Calculated properties

Q: What does HSE06 ΔSCF on r²SCAN+rVV10 geometries give for a surface As atom (bonded to Ga and 2 In, and to Si of the adsorbate; 0.4 Å below the adsorbate-free surface's top heavy atom) beside reacted SiH2I2 (split into H2ISi (on As) and I (on In)) on bare In0.5Ga0.5As (110) substrate (surface coverage 0.69 nm⁻²) (remark: its lab check passed, but had no case like this; the alloy is an ordered stand-in; other products may be lower)?
A: The arsenic 3d5/2 core-electron binding energy shift (ΔCEBE) from the same level in the substrate is 0.55 eV.

Task: estimate the HSE06 ΔSCF on r²SCAN+rVV10 geometries result for a surface As atom (bonded to 3 Ga, and to Pt of the adsorbate; 0.2 Å below the adsorbate-free surface's top heavy atom) beside intact adsorbed Pt(MeCp)Me3 on bare GaAs (110) substrate (surface coverage 0.74 nm⁻²) (remark: its lab check passed, but had no case like this; partly dissociated, with a bond stretched by over 18%).
Answer: arsenic 3d5/2 core-electron binding energy shift (ΔCEBE) from the same level in the substrate 0.08 eV